Computed values

formula  space group  method  result
CaMgZn2Al2  P-3m1  SevenNet-0 (machine-learned potential)  bulk modulus 47 GPa
LiInGeSe₄  #82  r²SCAN  cell volume per atom 26.2 Å³/atom
MgAl₂S₄  #166  r2SCAN+D3(BJ)  bulk modulus 43 GPa
MgZn₃Po₄  #215  BEEF-vdW  E_f -0.34 eV atom⁻¹